CaO₄Zn₃ in R3m, rhombohedral, -3.6% uniaxial strain parallel to [112̄0] by GGA-PBEsol => electron band mass 0.25 m_0